DFT results

WXeOF₆ (P1, no. 1) was studied in r2SCAN+D4, where its density equals 4.61 g/cm³ and its energy above competing phases equals 197 meV/atom.